gaseous Mo(NH2)4 was studied in PW6B95-D3(BJ)//ωB97X-D3(BJ), where its singlet–triplet gap (ET − ES) equals 31.7 kJ/mol.
Within PW6B95-D3(BJ)//ωB97X-D3(BJ), gaseous CrO(NH2NH)(OH)Cl2 (remark: spin-contaminated; hybrids probably favor this open-shell state too much) is found to have a singlet–triplet gap (ET − ES) of 2.2 kJ/mol.
gaseous Ni(SiClF2)(tmeda)Cl (tmeda: tetramethylethylenediamine) was studied in PW6B95-D3(BJ)//ωB97X-D3(BJ), where its singlet–triplet gap (ET − ES) equals 6.4 kJ/mol.
gaseous Ru(C2H5)Cl3 was studied in r²SCAN-D4//ωB97X-D3(BJ) (remark: a ground state's spin is unsure), where its singlet–triplet gap (ET − ES) equals -6.9 kJ/mol.